PET-OMAD-S (machine-learned potential) gives La2PbSnO6 in R-3, rhombohedral an elastic stiffness c44 of 27.10 GPa, a VRH Poisson's ratio of 0.350, a polycrystalline longitudinal sound velocity of 4.392 km/s, a shear sound speed (polycrystalline) of 2.109 km/s and a Debye temperature Θ_D from the average sound velocity of 276.7 K.
rVV10 predicts that Co8SnGe in C2/m, monoclinic has a density of states within about 0.2 eV of the Fermi energy of 1.012 states/eV per atom, a spin polarization ratio near the Fermi energy of -37.78 % and a maximum site-projected spin moment of 1.370 μ_B.
rVV10 predicts that HfZr4Se10 in P-3m1, trigonal (uniaxial [11-20] strain of +3%) has a lowest zone-center optical phonon frequency (negative if imaginary) of 13.48 cm-1.
Experiment gives NaAlSiO4 (calcium ferrite type, Pnma) a bulk modulus of 220 GPa (K' = 4.1, compression to 40 GPa). PET-MAD-S 1.6 (machine-learned potential) gives NaAlSiO4 in I-4 a bulk modulus B of 58 GPa.
DD-PBE0 predicts that PbTi4O9 in C2, monoclinic has a calculated E_g^dir of 4.689 eV.
SevenNet-l3i5 (machine-learned potential) gives Mg2GaSi in Amm2 (-1.5% uniaxial strain along [100]) (remark: without LO-TO splitting) a highest Γ-point phonon frequency of 289 cm-1.
r2SCAN0 predicts that W3MoS3Se5 in P3m1, trigonal has a calculated VBM–CBM gap of 1.7 eV.
HSE06 predicts that InGa3AsSb3 in R3m, rhombohedral has a density of states within about 0.2 eV of the Fermi energy of 0.032 states/eV per atom.